First-principles data

Q: What does HSE06-D3(BJ)//r2SCAN+rVV10 give for the reaction O-H* + MoOF4 → O-MoF4(OH)* on amorphous SiO2 with 4.1 OH per 100 Å² of surface (1.45 nm² cell) (remark: not checked against measurements; one patch of a glass that a learned potential made; the slab has a lower form)?
A: The reaction energy to the adsorbed products, relative to the separated reactants is -0.20 eV.

Q: What does rev-vdW-DF2//r2SCAN+rVV10 give for the reaction [C5H9O2]* + Mo(CO)6 → [C5H9O2]Mo(CO)5* + CO at a full inhibitor layer of pivalic acid (bound by tBuCOOH + NH2* → C5H9O2* + NH3; 3.4 per nm²) on amorphous Si3N4 with 4.3 NH2 and 4.3 NH per nm² (1.16 nm² cell) (remark: not checked against measurements; its edge-sharing tetrahedra may be unusually reactive; one patch of a glass that a learned potential made; the slab has a lower form)?
A: The reaction energy to the adsorbed products, relative to the separated reactants is 1.57 eV and the ΔEr for non-interacting reactants going to non-interacting products is 1.53 eV.

Task: estimate the optB88-vdW//rev-vdW-DF2 result for the surface reaction N2H4* → NH2NH* + H* over Ru(0001) in the presence of 1.9 adsorbed acac groups per nm² (1.59 nm² cell, acac: acetylacetonate) (remark: not checked against measurements).
Answer: reaction energy for separately adsorbed reactants and products 0.11 eV

Q: What does r2SCAN+rVV10//rev-vdW-DF2 give for the dissociation of adsorbed CoH(PF3) into adsorbed Co(PF3) and H on the Al/Co-terminated CoAl(110) surface (remark: this method puts whole depositions too far uphill; a ligand is bound by another atom than usual; the energy of spin polarization is rev-vdW-DF2's; the program warned about an electronic state; the slab's lower magnetic state isn't used)?
A: The reaction energy for separately adsorbed reactants and products is -0.07 eV.

Task: estimate the PBE0-D3(BJ) on r2SCAN+rVV10 geometries result for the reaction Si-O + HF → Si-F + H-O of one molecule with one Si-O bond in organosilicate glass (SiCOH) with CH3/Si = 1 (Si22C22O33H66 model) (lowest found in a search over such bonds) (remark: the same calculation in r2SCAN+rVV10 missed its lab check on reaction energies; the glass is a bond-switching model).
Answer: E(product) − E(empty glass) − E(free molecule) -0.71 eV

Q: What does r2SCAN+rVV10 give for the ligand transfer Cl* + H(Me2amd) → Me2amd* + HCl (Me2amd = N,N'-dimethylacetamidinate), which hands Me2amd to a top Cu atom (originally bonded to 4 Cl) on CuCl2(001) facet (1.67 nm² cell) (remark: not checked against measurements; a lower magnetic state may exist)?
A: The E_rxn for the most stable form of the surface found, isolated reactants to isolated products is 1.28 eV.

Q: What does r2SCAN+rVV10//rev-vdW-DF2 give for the reaction Si2H6* + Cl* → SiH3SiH2* + HCl* on Rh(111) precovered with 4.0 Cl per nm² (1.01 nm² cell) (remark: not checked against measurements; it may split as it lands; an adsorbed state may be short-lived; a bond is so stretched that an adsorbate may be little more than its pieces; the slab's lower magnetic state isn't used)?
A: The reaction energy for separately adsorbed reactants and products is -2.64 eV.

Task: estimate the r2SCAN+rVV10//rev-vdW-DF2 result for the reaction Ru(EtCp)* + H* → Ru* + EtCpH* on Ru/Si-terminated CsCl-type RuSi(110) (EtCpH: 1-ethylcyclopentadiene) (remark: this method puts whole depositions too far uphill).
Answer: reaction energy for separately adsorbed reactants and products 1.42 eV

Q: What does rev-vdW-DF2 on r2SCAN+rVV10 geometries give for the reaction Si-H + HF → Si-F + H2 of one molecule with one Si-H bond in non-crystalline SiCN hydrogenated to 21 at.% H (cell formula Si46N32C26H28) (at one 1.47 Å bond picked for a low transition state, with the attacked Si bonded to 1 H, 2 N and 1 C, and the leaving H to 1 Si) (remark: the same calculation in r2SCAN+rVV10 missed its lab check on reaction energies; the glass is a bond-switching model; this glass's gap and easiest reactions may be those of defects)?
A: The energy change on reaction (starting from the free gas and the empty glass, by-product lost to the gas phase, negative if energetically favoured) is -1.18 eV.

Q: What does optB88-vdW//r2SCAN+rVV10 give for the reaction HfI4 → HfI3* + I* on clean tungsten (110) surface (1.13 nm² cell) (remark: not checked against measurements; other bonds change too)?
A: The reaction energy to the adsorbed products, relative to the separated reactants is -4.68 eV.

Q: What does RPBE//rev-vdW-DF2 give for the reaction CHCHCHCCH* → CHCHCH* + CHC* on Si-terminated MnP-type RhSi(011) (axes b < a < c) (remark: not checked against measurements)?
A: The reaction energy for separately adsorbed reactants and products is -0.01 eV.

Q: What does RPBE//r2SCAN+rVV10 give for the etch step HBr(g) → Br (on 1 Mg) + H (on 1 O) (HBr splitting its H-Br bond, starting over Mg and O) on unpassivated MgO(100) surface (1.41 nm² cell) (remark: not checked against measurements)?
A: The ΔE from the separated reactants to the product is -0.92 eV.

Task: estimate the rev-vdW-DF2//r2SCAN+rVV10 result for the reaction [C6H13S]* + MoO2Cl2 → Cl* + [C6H13S]MoO2Cl at a full inhibitor layer of hexanethiol (bound by HexSH + OH* → C6H13S* + H2O; 4.5 per nm²), less one molecule per cell, on amorphous Al2O3 with 7.2 OH per nm² (1.11 nm² cell) (remark: not checked against measurements; one patch of a glass that a learned potential made; the separated products may be too high; the slab has a lower form).
Answer: ΔEr for non-interacting reactants going to non-interacting products 0.31 eV

Q: What does optB88-vdW//r2SCAN+rVV10 give for the reaction O-H* + Hf(MeCp)2Me(OMe) → O-Hf(MeCp)2(OMe)* + CH4 (Hf(MeCp)2Me(OMe) = methoxo(methyl)bis(methylcyclopentadienyl)hafnium) at a full inhibitor layer of (dimethylamino)trimethylsilane (bound by SiMe3(NMe2) + H* → SiC3H9* + C2H7N; 2.5 per nm²), less one molecule per cell, on amorphous HfO2 with 6.7 OH per 100 Å² of surface (1.19 nm² cell) (remark: not checked against measurements; a spectator ligand has slipped on or left its metal; one patch of a glass that a learned potential made; the separated products may be too high)?
A: The ΔEr for non-interacting reactants going to non-interacting products is -1.42 eV.

Q: What does optB88-vdW//rev-vdW-DF2 give for the cleavage of surface-bound BO into adsorbed B and O atoms on the Al-terminated (110) facet of γ-TiAl (remark: not checked against measurements)?
A: The reaction energy for separately adsorbed reactants and products is -0.36 eV.

Q: What does rev-vdW-DF2//r2SCAN+rVV10 give for the reaction Ru(EtCp)2 → C14H17Ru* + H* (by C-H scission, and then H2O leaves to the gas; Ru(EtCp)2 = bis(ethylcyclopentadienyl)ruthenium) at a full inhibitor layer of (dimethylamino)trimethylsilane (bound by SiMe3(NMe2) + H* → SiC3H9* + C2H7N; 2.8 per nm²) on Cu2O(100) surface bearing 5.6 bridging OH groups per nm², representing the native oxide of copper (1.43 nm² cell) (remark: not checked against measurements; a surface atom is drawn up, over an unknown barrier)?
A: The reaction energy to the adsorbed products, relative to the separated reactants is 1.74 eV and the ΔEr for non-interacting reactants going to non-interacting products is 2.99 eV.

Q: What does rev-vdW-DF2//r2SCAN+rVV10 give for the reaction O-[C5H13O2Si]* + MoO2Cl2 → O-MoO2Cl* + [C5H13O2Si]Cl at a full inhibitor layer of trimethoxy(propyl)silane (bound by Si(nPr)(OMe)3 + H* → SiC5H13O2* + CH4O; 1.8 per nm²) on H/O/TiN(111) with a full O layer on the next-layer N sites and an H:O ratio of 1:3, H sitting on O (1.62 nm² cell) (remark: not checked against measurements; a surface atom is drawn up, over an unknown barrier; other bonds change too)?
A: The reaction energy to the adsorbed products, relative to the separated reactants is 0.37 eV and the ΔEr for non-interacting reactants going to non-interacting products is 1.02 eV.

Q: What does optB88-vdW//rev-vdW-DF2 give for the decomposition of surface-bound HCHO to surface-bound CH2 and oxygen adatom on Cu(111) (remark: not checked against measurements)?
A: The reaction energy for separately adsorbed reactants and products is 0.48 eV.

Q: What does rev-vdW-DF2 give for the fragmentation of adsorbed SiBr3CH3 into SiBr3 and CH3 adspecies on Si-terminated t-WSi2(112) (remark: not checked against measurements)?
A: The reaction energy for separately adsorbed reactants and products is -1.28 eV.

Q: What does r2SCAN+rVV10//rev-vdW-DF2 give for the breakdown of the cyclopentadienyl complex Al(CH3CH(CH2)CH3)2(Cp) into Al(CH3CH(CH2)CH3)(Cp) and CH3CH(CH2)CH3 (all adsorbed) on the aluminum/rhodium-terminated (110) face of RhAl (remark: this method puts whole depositions too far uphill)?
A: The reaction energy for separately adsorbed reactants and products is -0.33 eV.

Q: What does r2SCAN+rVV10 give for the reaction As (adatom) + Si (top layer) → As (top layer) + Si (adatom) (an adatom's exchange into the top layer) on clean Si(001)-2×1, strained by −1.5% in its plane (2.29 nm² cell) (remark: not checked against measurements)?
A: The energy change of the reaction is 0.06 eV and the reaction energy for forming the product at the most favorable site found is -0.41 eV.

Task: estimate the optB88-vdW//rev-vdW-DF2 result for the step from cyclo[CCH(O)CHCH2CHCH]* and O* (initial state) to cyclo[CCH(O)CHCHCHCH]* and OH* (final state) on the Ir(211) facet (remark: not checked against measurements).
Answer: reaction energy for separately adsorbed reactants and products -0.04 eV

Q: What does rev-vdW-DF2 give for the reaction Ru(CH3NC(CH3)NCH2)(Me-amd)(CO)2* → Ru(Me-amd)(CO)2* + CH3NC(CH3)NCH2* on Al-terminated RuAl(100) (Me-amd: N,N'-dimethylacetamidinate) (remark: this method puts whole depositions too far uphill)?
A: The reaction energy for separately adsorbed reactants and products is -1.32 eV.

Q: What does ωB97M-V//r2SCAN+rVV10 with a CCSD(T) cluster correction give for the reaction H* + H* → H2(g) (recombinative desorption) at the two atoms of one dimer (Si-H and Si-H) on Si0.5Ge0.5(001)-2×1:H (2.46 nm² cell) (remark: not checked against measurements; one random arrangement of the alloy)?
A: The reaction energy to the separated products is 2.22 eV, the reaction energy ΔE before by-product desorption, products adsorbed is 2.17 eV and the energy of desorption of the gaseous product is 0.05 eV.

Task: estimate the rev-vdW-DF2 result for the surface reaction COH(a) → OH(a) + C(a) over Al-terminated CuAl2(001) (θ phase) (remark: not checked against measurements).
Answer: reaction energy for separately adsorbed reactants and products -1.59 eV

Q: What does rev-vdW-DF2 give for the decomposition of adsorbed cyclo[C(CH2CH3)(SiCl3)CHCHCHCH] to adsorbed cyclo[C(CH2CH3)(SiCl2)CHCHCHCH] and adsorbed Cl on Si-terminated IrSi(011) (cell axes b < a < c) (remark: not checked against measurements)?
A: The reaction energy for separately adsorbed reactants and products is -1.76 eV.

Task: estimate the r2SCAN+rVV10//rev-vdW-DF2 result for the decomposition of adsorbed MoO2 to adsorbed MoO and adsorbed O on silicon-terminated tetragonal MoSi2(112) with 12.1 preadsorbed oxygen atoms per square nanometer (1.24 nm² cell) (remark: this method puts whole depositions too far uphill; the surface itself rearranges; the layer rearranges into a higher form than its reference, and a lower one may exist; an adsorbed atom has sunk below the surface; the layer has a lower arrangement that the search missed; may include a further rebuilding of the surface; the products may have a lower form, or attract).
Answer: reaction energy for separately adsorbed reactants and products -0.04 eV

Task: estimate the rev-vdW-DF2 result for the decomposition of surface-bound AlHF to surface-bound AlF and hydrogen adatom on Mo(110) (remark: this method puts whole depositions too far uphill).
Answer: reaction energy for separately adsorbed reactants and products -0.33 eV

Task: estimate the rev-vdW-DF2 on r2SCAN+rVV10 geometries result for the reaction Si-O + H2 → Si-H + H-O of one molecule with one Si-O bond in SiO2 (amorphous, Si:OH = 6:1, model formula Si36O75H6) (lowest found in a search over such bonds) (remark: the same calculation in r2SCAN+rVV10 missed its lab check on reaction energies; the glass is a bond-switching model).
Answer: E(product) − E(empty glass) − E(free molecule) 0.54 eV

Task: estimate the RPBE//rev-vdW-DF2 result for bond scission in adsorbed cyclo[CH2CH2CHCHCH] yielding CpH(ads) and H(ads) on CoSi(100) with a terminating layer of Co and Si (remark: not checked against measurements).
Answer: reaction energy for separately adsorbed reactants and products 0.57 eV

Q: What does rev-vdW-DF2 give for the fragmentation (CH3)2NNH2(a) → N(CH3)2(a) + NH2(a) on (10-11)-oriented ε-TaN with nitrogen termination (remark: not checked against measurements)?
A: The reaction energy for separately adsorbed reactants and products is -3.23 eV.

Q: What does r2SCAN+rVV10//rev-vdW-DF2 give for the elementary step MoI4(ads) + H(ads) → MoI3(ads) + HI(ads) on the Si-terminated (110) surface of Mo3Si (remark: this method puts whole depositions too far uphill)?
A: The reaction energy for separately adsorbed reactants and products is 0.17 eV.